Al$_4$Cu$_4$Mo$_3$V [I4mm], P = 16 GPa; HSE06; calculated energy band gap 0.00 eV
GaIr$_2$Sc [Fm$\bar{3}$m]; HSE06; calculated energy band gap 0.00 eV
Al2B3N5 [I-4m2], +2% biaxial strain in the (100) plane; HSE06; mean atomic volume 7.7 Å³ per atom
chalcopyrite Sb$_2$SiZn, +1% (100) biaxial strain; GLLB-SC; calculated minimum direct band gap 0.906 eV
ClLiO$_2$ [Cmcm], P = 3 GPa; LDA; lowest zone-center optical phonon frequency (negative if imaginary) 78.29 cm-1
CoRu$_5$W$_2$ [I4/mmm]; r2SCAN; mass density 14.15 g/cc; mean nearest-neighbour distance 2.683 angstrom; a-axis length 5.372 angstrom; unit cell dimension c 7.581 angstrom; average bond length from W to its 12 closest atoms 2.684 angstrom
Ga$_2$KRbTe$_4$ [I422]; LDA; hole effective mass (harmonic mean over directions) 0.566 m_0; highest phonon frequency at q = 0 for the cell used in the calculation 231.9 cm-1; E$_{mix}$ (ref. RbGaTe$_2$ and KGaTe$_2$, both I4/mcm) 2.811 meV per atom; G$_{VRH}$ 14.69 GPa; E$_{VRH}$ 36.70 GPa; ν (Hill average) 0.249
NiV$_4$Zn [P4/mmm]; BEEF-vdW; DOS within ~0.4 eV of E$_F$ 0.994 states/eV per atom
potassium metagallate (KGaO$_2$) [I$\bar{4}$2d]; mBEEF; effective mass of electrons 0.41 m_0
Rb2LiAlF6 [P-3m1], (11-20) in-plane biaxial strain of -3%; HSE06; mean atomic volume 14.5 Å³ per atom
NaSe$_2$Tl [P$\bar{6}$m2]; PBEsol; E$_{form}$ -0.52 eV per atom
Hf$_2$O$_6$PbSr [Imm2], -2% strain applied along the [001] axis; r2SCAN; distance from Pb to its farthest first-shell neighbor 2.614 angstrom; average transverse strain 0.631 %
N$_4$NbVZr$_2$ [P3m1]; MACE-MPA-0 (machine-learned potential); mean atomic volume 11.0 Å³ per atom
Br$_2$ClK$_3$ [P$\bar{3}$m1]; TM; E$_{form}$ -1.98 eV per atom
TiGeSi [C2/c]; optB88-vdW; E$_{form}$ -0.39 eV per atom
Ge$_2$MgO$_6$Zn [C2/c]; r2SCAN; highest phonon frequency at q = 0 for the cell used in the calculation 842.0 cm-1; E$_{mix}$ (ref. MgGeO$_3$ and ZnGeO$_3$, both C2/c) -2.723 meV per atom